Simulation summary

| Crystal | System | Method | Remark | Result |
|---|---|---|---|---|
| Ge(100)-(2×1) slab fully Cl-capped at the dimers, one Cl per dimer atom | etch step (*Ge)GeCl3 + H(g) → *Ge• + GeHCl3(g) (H• breaking the last Ge-Ge back bond; once the site has reacted with 2 Cl2), 1.28 nm² cell | RPBE//r2SCAN+rVV10 | not checked against measurements; includes the strain of a crowded layer | adsorption energy before reaction (negative if bound) 0.08 eV; reaction energy (from the separated reactants to the separated products) -4.51 eV; reaction energy (from the separated reactants to the adsorbed products, before desorption) -4.30 eV; desorption energy of the gaseous product -0.21 eV |
| H-terminated Si(111) with one H per top-layer Si atom | etch step (*Si)3SiH + HCl(g) → (*Si)3SiCl + H2(g) (HCl replacing H), 1.15 nm² cell | rev-vdW-DF2//r2SCAN+rVV10 | not checked against measurements | adsorption energy before reaction (negative if bound) -0.13 eV; reaction energy (from the separated reactants to the separated products) -0.88 eV; reaction energy (from the separated reactants to the adsorbed products, before desorption) -0.93 eV; desorption energy of the gaseous product 0.04 eV |
| chlorine-covered silicon (001)-2×1 surface with a single subsurface carbon atom immediately under the reacting site | reaction H2(g) + Cl* → H* + HCl(g) (exchange with a surface group; the two bonds swap partners) at a surface Si atom, 2.36 nm² cell | r2SCAN+rVV10 | not checked against measurements | adsorption energy before reaction (negative if bound) -0.03 eV; reaction energy (from the separated reactants to the separated products) 0.74 eV; reaction energy (from the separated reactants to the adsorbed products, before desorption) 0.59 eV; desorption energy of the gaseous product 0.15 eV |
| adsorbate-free amorphous HfO$_{2}$ | etch step *Hf + *OH + HCl(g) → *Hf-Cl + H2O(g) (HCl turning OH into H2O; once the site has reacted with 1 HCl), 1.19 nm² cell | ωB97M-V//r2SCAN+rVV10 | not checked against measurements; one patch of a glass that a learned potential made | adsorption energy before reaction (negative if bound) -0.49 eV; reaction energy (from the separated reactants to the separated products) 0.17 eV; reaction energy (from the separated reactants to the adsorbed products, before desorption) -0.09 eV; desorption energy of the gaseous product 0.26 eV |
| α-cristobalite SiO$_{2}$(101) at a surface fluorine density of 4.9 nm⁻² | ligand transfer F* + SiHCl(CH3)2 → Cl* + SiHF(CH3)2, which hands Cl to a top Si atom (originally bonded to 3 O and 1 F), 1.63 nm² cell | r2SCAN+rVV10 | not checked against measurements | adsorption energy before reaction (negative if bound) -0.41 eV; reaction energy (from the separated reactants to the separated products) 0.14 eV; reaction energy (from the separated reactants to the adsorbed products, before desorption) -0.15 eV; desorption energy of the gaseous product 0.29 eV |
| adsorbate-free TiN(100) | reaction SiMe3(NMe2) → SiMe3* + NMe2* (dissociative adsorption), 1.16 nm² cell | rev-vdW-DF2//r2SCAN+rVV10 | not checked against measurements; its electronic state is in doubt | adsorption energy before reaction (negative if bound) -0.98 eV |
| Cu(110) at zero adsorbate coverage | etch step SF6(g) → 2 F (each on 2 Cu) + SF4 (on 1 Cu), where the SF4 is held only through its F, with no bond from its S to the surface (SF6 breaking its S-F bond), 1.08 nm² cell | rev-vdW-DF2//r2SCAN+rVV10 | not checked against measurements | adsorption energy before reaction (negative if bound) -0.17 eV; reaction energy (from the separated reactants to the product) -2.96 eV |
| otherwise hydrogen-terminated Si(001) 2x1 surface | reaction SiH3CH3(g) → SiH3* + CH3* (dissociative adsorption; SiH3 goes to the Ge atom and CH3 to the Si atom) at the two atoms of one dimer (bare Si and bare Ge), 2.36 nm² cell | rev-vdW-DF2//r2SCAN+rVV10 | not checked against measurements | adsorption energy before reaction (negative if bound) -0.51 eV; reaction energy (from the separated reactants to the product) -1.93 eV |
| HfF$_{4}$(100) with one added HfF$_{4}$ unit | ligand transfer F* + Hhfac → hfac* + HF, which hands hfac to the added Hf atom (originally bonded to 6 F), 1.52 nm² cell | RPBE//r2SCAN+rVV10 | not checked against measurements | adsorption energy before reaction (negative if bound) -0.01 eV; reaction energy (from the separated reactants to the adsorbed products, before desorption) 1.20 eV; reaction energy (from the separated reactants to the separated products, in the surface's lowest form found) 0.07 eV |
| (0001) surface of β-Si$_{3}$N$_{4}$ with 6.0 NH$_{2}$ nm⁻² and 6.0 NH nm⁻² | etch step (*N)2SiF2 + H2O(g) → (*N)SiF2(OH) + *NH (H2O breaking the Si-N back bond; once the site has reacted with 1 HF; the site also has a dative bond to *NH2), 1.50 nm² cell | RPBE//r2SCAN+rVV10 | not checked against measurements | adsorption energy before reaction (negative if bound) -0.15 eV; reaction energy (from the separated reactants to the product) -0.11 eV |
| β-phase ZrF$_{4}$(100) | ligand transfer F* + Hacac → acac* + HF, which hands acac to a top Zr atom (originally bonded to 6 F), 1.54 nm² cell | RPBE//r2SCAN+rVV10 | not checked against measurements | adsorption energy before reaction (negative if bound) -0.25 eV; reaction energy (from the separated reactants to the separated products) 0.08 eV; reaction energy (from the separated reactants to the adsorbed products, before desorption) 0.24 eV; desorption energy of the gaseous product -0.15 eV; reaction energy (from the separated reactants to the separated products, in the surface's lowest form found) 0.03 eV |
| H-covered Si$_{0.75}$Ge$_{0.25}$(001)-2×1, coherently strained to Si (−1.0% in-plane strain) | reaction Ge2H6(g) + H* → GeH3* + GeH4(g) (exchange with a surface group; the molecule's Ge atom gives one of its own H atoms to the leaving group, and takes the surface's) at a surface Si atom, 2.36 nm² cell | ωB97M-V//r2SCAN+rVV10 | not checked against measurements; one random arrangement of the alloy | adsorption energy before reaction (negative if bound) -0.50 eV; reaction energy (from the separated reactants to the separated products) -0.16 eV; reaction energy (from the separated reactants to the adsorbed products, before desorption) -0.37 eV; desorption energy of the gaseous product 0.21 eV |